{"formula": "IrAl", "sg": "Pm3̄m", "case": "vacancy-assisted chromium migration, substitutional on the Al site, paired with V_Al", "xc": "RPBE on r2SCAN geometries", "remark": "not checked against measurements; activation energies built on it missed their lab check", "migration barrier in all three dimensions [eV]": 3.12, "peak energy of the highest impurity–vacancy exchange step, measured from the most strongly bound impurity–vacancy pair [eV]": 3.12}
{"formula": "HCHO* → CH₂* + O* on Ru(0001) precovered with 2.9 PF₃/nm²", "case": "slab area 1.02 × 10⁻¹⁴ cm² per cell", "xc": "optB88-vdW//rev-vdW-DF2", "remark": "not checked against measurements", "reaction energy E_rxn, non-interacting separate adsorbates [eV]": -0.95}
{"formula": "(100)-oriented Si₀.₅Ge₀.₅ (2×1 surface reconstruction, termination of 1 H/dimer atom)", "case": "recoil ejection of GeH from the surface, kick 50° from the outward normal at a random open azimuth to the group GeH as a whole, which has 2 Ge-Ge and 1 Ge-Si bonds to the surface and whose Ge lies 1.45 Å below the highest atom, 1.22 nm² cell at 0 K", "xc": "RPBE on r2SCAN geometries", "remark": "not checked against measurements", "ΔE for removal of neutral GeH to infinity (all atoms frozen) [eV]": 5.15}
{"formula": "chlorine-terminated Ge(001)-2×1 surface", "case": "reaction BH3(g) + Cl* → BH2* + HCl(g) (exchange with a surface group; the two bonds swap partners) at a surface Sn atom next to Ge, slab model with a 2.56 nm² lateral cell", "xc": "HSE06-D3(BJ)//r2SCAN+rVV10", "remark": "not checked against measurements; the saddle covers only part of the step", "Ea (relative to the adsorbed state) [eV]": 0.77, "transition state energy with respect to the isolated reactants [eV]": 0.18, "Ea,overall incl. desorption (largest energy increase from any state to a later one) [eV]": 0.82}